PBEsol predicts that neutral interstitial hydrogen (H_i) in hcp Al (48 atoms per supercell) (remark: doubtful) has a density of states within about 0.4 eV of the Fermi level of 0.438 states/eV per atom. PBE gives In2GaAlSb2As2 (Pmm2) a volume of 30.0 Å³ per atom. PBEsol gives LuGaO3 (No. 161) an elastic constant C44 of 68.45 GPa and a highest zone-centre vibration of the computed cell of 644.4 cm⁻¹. LDA gives a (100) film of Ti2SiGe (about 7 Å thick (on the ordered crystal's own axes), with Nb for the outermost Ti) a density of states within about 0.2 eV of the Fermi level of 0.737 states/eV per atom.